Simulation summary

[r2SCAN, for the best-conducting or the mean polarisation] Ca5PtAu2 [Pbam]: lowest plasmon energy for the electric field along the most conductive direction or averaged over directions = 3.31 eV